{"compound": "CsGdS2", "space_group": "R-3m", "system": "neutral Cs vacancy, 28-atom cell, from the pure elements", "method": "PET-OMat-S (machine-learned potential)", "ΔEf [eV]": 2.22}
{"compound": "hexagonal Pd6CaAs4", "space_group": "#187", "system": "neutral arsenic-site vacancy (V_As) (6-fold site), 33-atom simulation cell, with respect to the elemental phases", "method": "r2SCAN", "ΔEf [eV]": 1.27}